First-principles data

| Compound | Symmetry | Case | Functional | Remark | Result |
|---|---|---|---|---|---|
| aqueous half-reaction [TiO(H2O)5]²⁺ + H⁺ + e⁻ ⇌ [Ti(OH)(H2O)5]²⁺ | - | - | ωB97M-V/SMD//B3LYP-D4 with 12 explicit outer waters | the method's mean absolute error on like measurements is 0.19 V | E⁰ vs. standard hydrogen electrode 0.33 V |
| isolated neutral Ti–Ti diatomic system | - | lowest-lying state found, measured from the free-atom dissociation limit | scalar-relativistic MP2 | not checked against measurements; less sure, as one determinant describes the pair poorly; far from CCSD(T), as second order isn't enough | interaction energy at a separation of 1.5 Å -0.751 eV |
| ZnMe2 adsorbed on bare NiSi(010), in the setting Pnma, whose b is the shortest axis | - | coverage 0.89 per nm², reacted: split into ZnCH3 (on Ni and Si) and CH3 (on Si), 1 Zn-C bond opened | rev-vdW-DF2 | not checked against measurements; the thin slab distorts; the surface is metastable, as it has a lower form; other products may be lower | reactive chemisorption energy, gas-phase reference (negative = exothermic) -2.15 eV |
| CaGe2Pd2 | I4/mmm | crystal structure from r2SCAN | r2SCAN+SOC | - | a-axis ρ₀λ figure of merit in the constant-mean-free-path approximation 11.0 ×10⁻¹⁶ Ω m²; ρ₀λ product along c (constant mean free path approximation) 11.8 ×10⁻¹⁶ Ω m²; ρ·λ (constant-MFP model, with ρ taken as 3/Tr σ) 11.2 ×10⁻¹⁶ Ω m² |
| gas-phase reaction between WOCl4 and CH3OH yielding the addition product W(CH3O)(OH)Cl4 | - | - | transition-state theory with Eckart tunneling on r2SCAN-D4//ωB97X-D3(BJ) (ωB97X-V for some structures) | not checked against measurements; may be far slower at low pressure | log10 k at 100 °C (high-pressure limit, k in cm³ molecule⁻¹ s⁻¹) -20.1; log10 k at 200 °C (high-pressure limit, k in cm³ molecule⁻¹ s⁻¹) -19.0; log10 k at 300 °C (high-pressure limit, k in cm³ molecule⁻¹ s⁻¹) -18.2; log10 k at 400 °C (high-pressure limit, k in cm³ molecule⁻¹ s⁻¹) -17.6 |
| the reaction CH3C(CH2)(CH3)NH2* → CH3C(CH2)CH3* + NH2* on Cu(111) | - | - | harmonic transition-state theory on RPBE//rev-vdW-DF2 | - | log₁₀ of the forward rate constant k_f (s⁻¹) at 200 °C 4.6; log₁₀ of the forward rate constant k_f (s⁻¹) at 300 °C 6.4; log₁₀ of the forward rate constant k_f (s⁻¹) at 400 °C 7.7; log10 of the backward rate constant in site⁻¹ s⁻¹ at 300 °C and unit coverages 4.5 |
| Al2Ti | Cmmm | complex of one Al atom on an Ti site and one Ti vacancy, cell chosen so that a < b | PBEsol + transition-state theory with r2SCAN vibrations | the same calculation in r2SCAN missed its lab check on diffusion in compounds; may not be converged with the cell's size | log₁₀ of the defect's own diffusivity parallel to b (cm²/s, not multiplied by defect concentration) at 300 °C -23.1 |
| hydroxylated (111)-oriented slab of bixbyite In2O3 with 3.4 bridged OH groups per nm² | - | C atom (in C9H24HfN3; bonded to 3 H and N; C-N 1.45 Å) of the adsorbed product of the step O-H* + Hf(NEtMe)4 → O-Hf(NEtMe)3* + HNEtMe, adsorbed at an areal density of 0.56/nm² | HSE06 ΔSCF on r2SCAN+rVV10 geometries | not checked against measurements; the product may have lower forms | C 1s CLS (reference: C bound to 3 H and 1 N in gas-phase TEMAHf) -1.26 eV |
| MoOCl4 adsorbed on Ru(0001), with a quarter layer of O in hcp hollows (2×2) | - | coverage 0.99 per nm², reacted: split into MoOCl3 (on O and Ru) and Cl (on Ru), 1 Mo-Cl bond opened | rev-vdW-DF2 | not checked against measurements; other products may be lower | reactive chemisorption energy, gas-phase reference (negative = exothermic) -3.76 eV |
| t-phase HfO2 (space group P42/nmc) with 3.12 cation% C | - | σ = 0, single SQS configuration, Hf31CO64 | HSE06 on r2SCAN+rVV10 geometries | not checked against measurements; the tetragonal cell is distorted, and is tetragonal only on average | ΔE_HOMO relative to the polar Pca2_1 phase, aligned at the anions -0.20 eV; CBM relative to the polar Pca21 phase's CBM, anion-aligned 0.36 eV |
| monoclinic (P21/c) HfO2 with Si on 12.5% of the cation sites, with the dopants filling adjacent cation planes in turn, normal to the polar phase's a axis | - | stress-free, Hf28Si4O64 cell | DFT (LDA) | - | one third of the trace of the static dielectric tensor at fixed strain 17.3; ε_min^S (static, smallest principal value) 14.5; intermediate principal value of the clamped static dielectric tensor 18.0; largest principal static dielectric constant at fixed strain 19.3 |
| amorphous indium-gallium oxide (3:1 In:Ga) | - | In atom (bonded to 5 O; 3.69 Å from the defect) at an O vacancy (charge +2; the missing O was bonded to 2 In and 2 Ga; nearest metals In at 2.2 Å, Ga at 2.4 Å, In at 2.5 Å, Ga at 2.6 Å and Ga at 3.4 Å) | HSE06 on r2SCAN geometries | such values missed their lab check, which had only other elements; a learned potential made the glass; includes a lasting rearrangement of the glass; the sign means little, as η is near 1 | ¹¹⁵In NMR quadrupolar coupling parameter C_Q 193 MHz |
| ilmenite-type PbSnO3 | - | stress-free, space group R-3 | r2SCAN+rVV10 | not checked against measurements; the ilmenite-type cell's phonons weren't tested | average distance from Pb to its bonded neighbors 2.274 angstrom; effective number of neighbours coordinating lead 3; average distance from Sn to its bonded neighbors 2.069 angstrom; effective number of neighbours coordinating tin 6 |
| tetraboron carbide | Cm | P interstitial (P_i) | r2SCAN with HSE06 band edges | a lower state may be missing; such peaks were too low in GaN | vertical emission energy for radiative hole capture by the -1 state 1.89 eV |
| In-Ga-Zn oxide (amorphous, 2:1:1 metal atomic ratio) | - | O atom (bonded to 3 In and 1 Zn; 3.21 Å from the defect) at an O vacancy holding one H (charge +1; as H on metal; the missing O was bonded to 3 In and 1 Zn; nearest metals Zn at 1.9 Å, In at 2.2 Å, In at 2.4 Å, In at 2.6 Å and In at 3.5 Å) | DFT-r2SCAN | not checked against measurements; a learned potential made the glass; without the cell's charged background, about 0.2 eV higher per unit of positive charge; with the core hole its sign may differ | initial-state ΔBE(O 1s) vs. the O mean in the defect-free film 0.02 eV; initial-state ΔBE(O 1s) vs. the same atom without the defect 0.10 eV |
| non-crystalline Si3N4 with 4.3 surface NH2 and 4.3 surface NH per square nanometer | - | reaction N-H* + HfCl4 → N-HfCl3* + HCl at a full inhibitor layer of hexafluoroacetylacetone (enol) (bound by Hhfac + NH2* → C5HO2F6* + NH3; 1.7 per nm²), surface cell area 1.16 nm², p = 10 Pa | transition-state theory on optB88-vdW//r2SCAN+rVV10 | not checked against measurements; its edge-sharing tetrahedra may be unusually reactive; one patch of a glass that a learned potential made; the slab has a lower form; with estimated vibrations | Arrhenius parameter E_a for the rate constant from the adsorbed state at 250 °C 1.65 eV; lg(k/s⁻¹) for the reaction starting from the adsorbed state, 250 °C -2.8; common logarithm of the rate coefficient for the reverse process (per second) at 250 °C 9.8; log10 of the probability of reaction per gas-surface collision at 250 °C -13.5 |
| reaction BiOCl(g) → BiO(g) + Cl(g) | - | - | PBE0-D3(BJ)//ωB97X-D3(BJ) | not checked against measurements | energy required to break the bond at T = 0 K 2.92 eV |
| bare Mo(110) | - | reaction InMe3 → InCH3* + CH3* + CH3* (in which further bonds part too; InMe3 = trimethylindium), 1.12 nm² cell, gas at 10 Pa | transition-state theory on optB88-vdW//r2SCAN+rVV10 | r2SCAN+rVV10 missed its lab check on sticking probabilities; an upper limit; no saddle was found | log10 of the probability of reaction per gas-surface collision at 250 °C 0.0 |
| Rh(cod)Cp adsorbed on Rh(111) precovered with 10.2 H per nm² | - | 1.57 nm² cell, cod: 1,5-cyclooctadiene | rev-vdW-DF2 | - | q_Bader(ads) 0.20 e; adsorbate-induced work function change -1.66 eV; highest adsorbate normal-mode frequency (harmonic approximation) 3104 1/cm |
| aqueous cleavage of the Ti-O bond of Ti(OH)3-OSi(OH)3 (a cluster model of a silicate of Ti) by water | - | model with 3 extra explicit waters, bond hydrolysis in pure water | ωB97M-V/SMD//B3LYP-D4 | this method missed its lab check; includes the metal's uptake of water; the metal may hold too few waters; forms with a further bridge, which can be much lower, were left out | Gibbs energy change ΔG for forming the prereaction complex from the separated reactants at 25 °C -1.4 kJ/mol; Gibbs free energy of activation for Ti–O bond cleavage at 25 °C relative to the separated reactants 30.7 kJ/mol; Gibbs free energy change from the separated reactants to the product complex at 25 °C 21.0 kJ/mol |
| gas-phase reaction In(dmp)3 → In(dmp)2 + dmp | - | dmp: 3-dimethylaminopropyl | PBE0-D3(BJ) | not checked against measurements | bond dissociation enthalpy, ΔH_298 256.9 kJ/mol; reaction entropy at 298 K and 1 bar 237 J/(mol K) |
| a free-standing (111) film of 3 cation layers cut from monoclinic (P21/c) Hf0.5Zr0.5O2 | - | Hf and Zr in alternate planes, with 4 × (O replaced by 2 F) on each face per 49 Å² cell | r2SCAN+rVV10 | not checked against measurements | interlayer relaxation between cation layers 1 and 2 relative to the bulk (numbered from the surface, averaged over both faces) 2.9 % |
| a shorted capacitor of wurtzite Al0.67Sc0.33N (0001) on Ti-ended TiN(111) and under Ru(0001) | - | 8 cation planes thick, ordered alloy with zigzag chains of the rarer cation, rock-salt TiN and hcp Ru strained to fit the film, abrupt single-domain model | RPBE on r2SCAN+rVV10 geometries | not checked against measurements; the bottom electrode is strained by up to 5.6%; such voltages were far off in lab checks, mostly with the wrong sign | built-in voltage V_bi (top minus bottom electron barrier, D = 0) 0.36 V |
| amorphous SiO2 with a surface F density of 4.1 nm⁻² | - | reaction RuO4 → RuO4 (which only trades O with the surface, and is left with no bond to it), surface cell area 1.45 nm², p = 10 Pa | transition-state theory on rev-vdW-DF2//r2SCAN+rVV10 | this method missed its lab check on sticking probabilities; one patch of a glass that a learned potential made; the slab has a lower form; with estimated vibrations | Arrhenius parameter E_a for the rate constant from the adsorbed state at 250 °C 2.26 eV; lg(k/s⁻¹) for the reaction starting from the adsorbed state, 250 °C -10.7; log10 of the probability of reaction per gas-surface collision at 250 °C -23.1 |
| fluorinated α-Al2O3(0001), with 15.3 bridging F per nm², after adsorbing 4.4 HF per nm² | - | removal of one surface atom as AlF3(g), 1.37 nm² cell | r2SCAN+rVV10 | not checked against measurements; a rebuilt layer, which a real surface needn't reach; an upper bound | lowest removal energy found among the sites, with any ligands supplied by the surface 3.40 eV |
| Cu interstitial in a-HfSiO4 | - | charge state q = +1, electron chemical potential at midgap, average over the cells' most stable sites | HSE06 on r2SCAN geometries | not checked against measurements; a learned potential made the glass | insertion energy relative to an isolated Cu atom -2.89 eV |
| TiN(111), with a full layer of NH in the places of the next N | - | reaction N-H* + InMe3 → N-InMe2* + CH4 (first ligand exchange), 0.93 nm² cell | transition-state theory on rev-vdW-DF2//r2SCAN+rVV10 | r2SCAN+rVV10 missed its lab check on barriers | log10 of the rate constant in s⁻¹ from the adsorbed state at 100 °C 3.1; log10 of the rate constant in s⁻¹ from the adsorbed state at 200 °C 5.2; log10 of the rate constant in s⁻¹ from the adsorbed state at 300 °C 6.5; log10 of the rate constant in s⁻¹ from the adsorbed state at 400 °C 7.4 |
| bare Si(001)-2×1 | - | band of the Si-Sn stretch of SnH3 bonded to Si (mixed with the motion of the slab's own bonds; one mode per cell) at the reacting site after the step SnH4(g) → SnH3* + H* (at the two atoms of one dimer (bare Si and bare Si)), in-plane cell area of 2.4 nm² | r2SCAN+rVV10 | the product may have lower forms; less sure, as it couples to atoms that were held | relative weight of the specified vibration in the band 34 % |
| hydroxylated m-ZrO2(-111) with 4.5 × 10¹⁴ bridging OH/cm² | - | reaction O-[C4H12NSi]* + MoO2Cl2 → O-MoOCl2(O[C4H12NSi])* at a full inhibitor layer of bis(dimethylamino)dimethylsilane (bound by SiMe2(NMe2)2 + H* → SiC4H12N* + C2H7N; 2.3 per nm²), less one molecule per cell,, surface cell area 1.33 nm², p = 10 Pa | transition-state theory on rev-vdW-DF2//r2SCAN+rVV10 | not checked against measurements; with estimated vibrations | lg(k/s⁻¹) for the reaction starting from the adsorbed state, 400 °C -9.9 |
| C segregated to the Σ11 (113)[1-10] symmetric tilt GB in face-centred cubic Ir | - | interstitial dopant, areal concentration 1.17×10¹⁸ m⁻² | DFT-r2SCAN | - | minimum C-Ir internuclear distance 1.96 angstrom; Q_Bader of solute C -0.60 e; extra boundary-normal displacement of the grains compared with the clean boundary (positive = expansion) 0.06 angstrom |
| first transition state in the aqueous oxidation of the Si-Si bond of Si(SiH3)2(OH)-SiH3 (a cluster model of silicon) by H2O2 with HCl | - | 3 further explicit waters, etchant at 1 mol/L, its parts already together, multistep oxidation; at this point: Si-O forms and H transfer | B3LYP-D4/C-PCM | - | Si–Si distance to the leaving group 2.358 angstrom; modulus of the imaginary frequency ω_i 229 1/cm; forming Si–O bond distance 2.071 angstrom; bond angle between the attacking and departing groups 84 degrees |
| gaseous Nb(O)H | - | name: hydridooxoniobium | binary-encounter-Bethe (BEB) theory on Hartree-Fock orbitals with an ωB97M-V threshold | not checked against measurements; Hartree-Fock's electronic state may differ from DFT's | peak electron-impact total ionization cross section (TICS) 6.95 Å²; incident electron energy at maximum ionization cross section 71 eV |